First-principles data

Compound & Symmetry & Case & Method & N(E) within ~0.2 eV of E$_{F}$ [states/eV per atom] & Spin polarization ratio near the Fermi energy [%] & Maximum atom-resolved spin moment [Bohr magnetons] \\
\hline
L12 Pt$_{3}$Mn & Pm$\bar{3}$m & (111)-oriented surface, film thickness 11.3 Å & DFT-r2SCAN & 0.761 & 14.74 & 4.248 \\